Computed values

| Crystal | Case | Theory | Remark | Result |
|---|---|---|---|---|
| 2H-MoTe2:N (P63/mmc, [N] = 2.6×10²⁰ cm⁻³, 1% of Te sites) | layered bulk, periodic dopants (q = 0), undoped r2SCAN+rVV10 cell, w/o SOC | r2SCAN on r2SCAN+rVV10 geometries | not checked against measurements; its carriers are neither clearly free nor bound | magnetic moment per dopant 0.90 μB; magnetic moment on N 0.11 μB; magnetic moment on N's neighbors -0.04 μB |
| the reaction Me-amd* → CH3NC(CH3)NCH2* + H* on Ru(10-15) precovered with 17.7 Si per nm² | 1.35 nm² cell, Me-amd: N,N'-dimethylacetamidinate | RPBE//rev-vdW-DF2 | the surface itself rearranges; the layer is metastable; a lower path, on which other bonds change too, may exist | energy of the transition state less that on the clean surface, both relative to the gas 1.19 eV |